Calculated properties

Compound; Space group; Functional; Mixing enthalpy with respect to F-43m AgSnSb and F-43m AuSnSb [meV atom⁻¹]
AgAuSn2Sb2; P-4m2; AM05; 1.01